1. (110) Al2O6W surface [P4_2/mnm]: DFT-r2SCAN ionization energy 7.8 eV
2. CaPt [P63/mmc], reaction: uptake_O2: the RPA on a reaction (on r2SCAN's orbitals) energy given off on taking up O2 by the RPA 11.47 eV per molecule
3. B4AsP3 [P3m1], start: r²SCAN: GW (G0W0@r2SCAN) calculated band gap 1.8 eV
4. AuBiCa2 [Fm-3m]: DFT-r2SCAN volume 27 Å³/atom
5. π-GeS [P2_13]: r2SCAN+rVV10 density 4.06 g/cm³, energy above competing phases 36 meV/atom, cohesive energy 3.83 eV/atom; vs measured: GeS (Pnma): cohesive energy = 715 kJ/mol (heats of formation); GeS (amorphous): density = 3.31 g/cm³
6. (103) BaInPdRhSn surface [P4/nmm]: DFT-r2SCAN surface energy 0.8 J/m2
7. NiMn7O16 [P2/m]: DFT-r2SCAN largest atomic moment 2.41 μB, magnetisation 0.00 T, lead of parallel spins over the best other order -50 meV per magnetic atom
8. GeO3Pt [Pnma], NSP calculation: r2SCAN+U volume 12 Å³/atom